DFT results

When the TiCl4/CoSi2(111) adsorption system, bare substrate with Si-Co-Si trilayer termination (coverage 0.91 × 10¹⁴ cm⁻², molecular state) is calculated with vdW-DF2 (remark: at best metastable, as a reacted form is lower in r2SCAN+rVV10), the d_min(Ti_ads-Co_surf) is 2.51 Å.